Compound & Space group & System & Functional & Energy relative to the unstrained structure [meV atom⁻¹] & Uniaxial stress (tension positive) [GPa] \\
\hline
intermetallic Ti$_{5}$RuFe$_{4}$ & P4/mmm, #123 & +2.4% strain applied along the [110] axis & SevenNet-0 (machine-learned potential) & 1.686 & 1.623 \\
Cd6S2Se3Te & Pm & +0.8% uniaxial strain along [001] & Stillinger-Weber (force field) & 0.506 & 0.717 \\